Simulation summary

DFT-PBEsol predicts that rhombohedral MnTeS2 in R-3m, rhombohedral (+2% (0001) biaxial strain) has a calculated bandgap energy of 0.00 eV. SevenNet-0 (machine-learned potential) gives EuAgTeF in P4/nmm (remark: without LO-TO splitting) a highest phonon wavenumber at q = 0 (without LO–TO splitting) of 241 cm⁻¹. HSE06+D3(BJ) predicts that C18H18Br2N2O2 in P-1 (remark: doubtful) has an average electron effective mass of 2.44 m₀. PBEsol+DMFT predicts that NbCo4Al3 in I4/mmm (-2% biaxial strain in the (001) plane) has a calculated bandgap energy of 0.00 eV. PET-OMat-S (machine-learned potential) predicts that orthorhombic LaNiO3 in Imma, orthorhombic (-3% (001) biaxial strain) has an E(ε) − E(0) of 17.28 meV per atom and an average in-plane stress (σ_xx + σ_yy)/2 (tensile > 0) of -8.306 GPa. rVV10 predicts that triclinic PdTe2Br6 in P-1, triclinic has an average electron effective mass of 0.70 m₀. DFT-HSE06 predicts that tetragonal NbMo8 in I4/mmm, tetragonal (-1% (001) biaxial strain) has a DOS within ~0.2 eV of E_F of 0.412 states/eV per atom. EV93 gives Ti2Cr2AlC3 in P63/mmc a net magnetization of 0.29 Bohr magnetons per atom.